[hybrid DFT (HSE06)] zinc-blende GaP (space group F-43m), Si on Ga's site next to a vacancy of Ga (remark: Si_Ga–v_Ga can rearrange into a lower defect; v_Ga can rearrange into a lower defect): binding energy of the complex (energy cost of separating the pair) for Si_Ga (q = +1) + V_Ga (q = 0) ⇌ (Si_Ga-V_Ga) (q = +1) = 0.14 eV, binding energy of the complex (energy cost of separating the pair) for Si_Ga (q = +1) + V_Ga (q = -1) ⇌ (Si_Ga-V_Ga) (q = 0) = 0.63 eV, binding energy of the complex (energy cost of separating the pair) for Si_Ga (q = +1) + V_Ga (q = -2) ⇌ (Si_Ga-V_Ga) (q = -1) = 0.84 eV, binding energy of the complex (energy cost of separating the pair) for Si_Ga (q = +1) + V_Ga (q = -3) ⇌ (Si_Ga-V_Ga) (q = -2) = 1.09 eV
[DFT (r2SCAN)] ThSi2-type yttrium disilicide (space group I4_1/amd, tetragonal), germanium dissolved at low concentration (remark: it replaces Si): enthalpy of solution at saturation = 0.21 eV, solute relaxation volume = 3.7 Å³ per solute atom, binding energy Eb of the most strongly bound adjacent solute–vacancy pair = 0.34 eV
[hybrid DFT (HSE06)] Cu3Ga3Te4Se2 (space group C2, monoclinic), Te vacancy, site 4c at 0.17 0.26 0.17 (remark: further charges may be stable): (0/2-) charge transition level above the VBM = 0.97 eV, (0/2-) charge transition level below the CBM = 0.34 eV
[DFT (r2SCAN)] LuYO2(O2) (space group Cm, monoclinic), (010) surface, top layer LuYO2(O2), then LuYO2(O2), from the bulk band edges: ionization potential = 4.8 eV